Calculated properties

* uncovered (111) face of rhodium, surface Rh atom (bonded to 9 Rh, and to Cl of the adsorbate; level with the adsorbate-free surface's top heavy atom; one of 5 alike) beside the adsorbed product of the step MoOCl4 → MoOCl3* + Cl*, surface coverage 1.01 nm⁻²: RPBE ΔSCF on r²SCAN+rVV10 geometries (remark: its lab check passed, but had no case like this; the product may have lower forms) Rh 3d5/2 binding energy (referenced to the Fermi level, calibrated to one measured line) 306.88 eV, ΔBE(Rh 3d5/2) vs. the substrate peak -0.34 eV